Computed values

Q: What does DFT-PBEsol give for cubic Sr3CaO4 in Pm-3m (+0.5% uniaxial strain parallel to [001]) (remark: without LO-TO splitting)?
A: The ω_max(Γ) is 339 cm^-1.